Computed values

At the binary-encounter-Bethe (BEB) theory on Hartree-Fock orbitals with an ωB97M-V threshold level, gaseous Te(SiH3) (name: (silyl)tellurium) (remark: not checked against measurements) shows a total ionization cross section at an incident electron energy of 10 eV of 0.379 Å², a total ionization cross section at an incident electron energy of 12 eV of 1.33 Å², a total ionization cross section at an incident electron energy of 15 eV of 3.02 Å², a total ionization cross section at an incident electron energy of 20 eV of 5.49 Å², a total ionization cross section at an incident electron energy of 30 eV of 8.39 Å² and a total ionization cross section at an incident electron energy of 50 eV of 9.84 Å².